According to SOGGA, Al1 Ge5 Ni4 Ru2 [I4/mmm, #139] (remark: doubtful: the cell and its end members may not have kept one structure) has an E_mix (ref. RuNi₂Al₃ and RuNi₂Ge₃, both P4/mmm) of -9.426 meV per atom.